Computed values

Crystal, Symmetry, Case, Theory, Remark, Result
cubic Ni3Si (nickel silicide), Pm-3m, Mg_{Si} defect, RPBE on r2SCAN geometries, not checked against measurements, solution energy of Mg relative to bulk Mg and bulk Si 1.48 eV
hexagonal TaSi2 (tantalum silicide), P6222, "Ir_{Si} defect, chemical-potential range limited by precipitation of the pure elements or by vacancies forming spontaneously, without other compounds as competing phases", PBEsol on r2SCAN geometries, not checked against measurements, dissolution energy of Ir from bulk Ir (Ta-rich) 0.22 eV; dissolution energy of Ir from bulk Ir (Si-rich) 1.10 eV
V2N, P-31m, "Zn on N's site, the lowest of the inequivalent sites", r2SCAN, not checked against measurements, dissolution energy of Zn with bulk Zn and N2 as reference states 7.07 eV
amorphous Ta2O5, -, "one Ne atom, at one cell's lowest site, centred 2.6 Å from the nearest atom of the undisturbed glass, closest contact Ne to O 2.66 Å", rev-vdW-DF2 on r2SCAN+rVV10 geometries, not checked against measurements; a learned potential made the glass, energy of solution from the gas phase (negative if energetically favourable) 0.00 eV
nickel interstitial in amorphous SiOCN with 11% hydrogen, -, "defect charge 0, energetically preferred site of each cell, arithmetic mean over cells", r2SCAN+rVV10 on r2SCAN geometries, not checked against measurements; the glass is a bond-switching model, insertion energy relative to bulk Ni 1.29 eV; E_sol vs. isolated Ni atom -3.56 eV
PtAl2, Fm-3m, "Y on Al's site, rich limits set by the pure elements or spontaneous vacancies, ignoring other compounds", r2SCAN, not checked against measurements; may not be converged with the cell's size, dissolution energy of Y from bulk Y (Pt-rich) -0.92 eV; dissolution energy of Y from bulk Y (Al-rich) 0.53 eV
hexagonal TaN (tantalum nitride), P-62m, "C bound to the N vacancy, C neighboring 5 Ta, incl. N vacancy formation, μ_C from CH4 with H2 as product, μ_N from pure N", PBEsol on rescaled r2SCAN geometries, not checked against measurements, E_sol (no ZPE) 2.70 eV; dissolution energy with r2SCAN zero-point correction 2.18 eV
Nb2O5 with an amorphous structure, -, "one N2 molecule, min.-energy site, 1 cell, d(center–nearest atom) = 1.13 Å in pristine glass, min. contact d(N···O) = 2.66 Å", r2SCAN on r2SCAN+rVV10 geometries, not checked against measurements; a learned potential made the glass; bonds of the glass change; the energy may include a settling of the glass, energy of solution from the gas phase (negative if energetically favourable) -0.27 eV
hexagonal HfB2 (hafnium boride), P6/mmm, Os_{i} defect, optB86b-vdW on r2SCAN geometries, not checked against measurements; may not be converged with the cell's size; it pushes an atom of B off its site, heat of solution of Os from bulk osmium 10.17 eV
MoC, P-6m2, "Ge on Mo's site, rich limits set by the pure elements or spontaneous vacancies, ignoring other compounds", PBEsol on r2SCAN geometries, not checked against measurements, dissolution energy of Ge from bulk Ge (Mo-rich) 4.95 eV; dissolution energy of Ge from bulk Ge (C-rich) 4.50 eV
TiTaN2, I41/amd, "Sn on Ti's site, an ordered alloy", optB86b-vdW on r2SCAN geometries, not checked against measurements, solution energy of Sn relative to bulk Sn and bulk Ti 6.81 eV
orthorhombic RhSi (rhodium silicide), Pnma, "Au_{Si} defect, chemical-potential range limited by precipitation of the pure elements or by vacancies forming spontaneously, without other compounds as competing phases", optB86b-vdW on r2SCAN geometries, not checked against measurements, dissolution energy of Au from bulk Au (Rh-rich) 1.58 eV; dissolution energy of Au from bulk Au (Si-rich) 3.15 eV
WN, Pm-3m, "Nb on W's site, rich limits set by the pure elements or spontaneous vacancies, ignoring other compounds", optB86b-vdW on r2SCAN geometries, not checked against measurements, dissolution energy of Nb from bulk Nb (W-rich) -0.82 eV; dissolution energy of Nb from bulk Nb (N-rich) -1.90 eV
RuSi, Pm-3m, "Be on Si's site, rich limits set by the pure elements or spontaneous vacancies, ignoring other compounds", PBEsol on r2SCAN geometries, not checked against measurements; may not be converged with the cell's size, dissolution energy of Be from bulk Be (Ru-rich) -1.10 eV; dissolution energy of Be from bulk Be (Si-rich) -0.18 eV
Os, P63/mmc, Sc on Os's site, optB86b-vdW on r2SCAN geometries, not checked against measurements, heat of solution of Sc from bulk scandium -0.19 eV
trigonal W2C (tungsten carbide), P-31m, "Pt_{W} defect, chemical-potential range limited by precipitation of the pure elements or by vacancies forming spontaneously, without other compounds as competing phases", PBEsol on r2SCAN geometries, not checked against measurements, dissolution energy of Pt from bulk Pt (W-rich) 1.44 eV; dissolution energy of Pt from bulk Pt (C-rich) 1.34 eV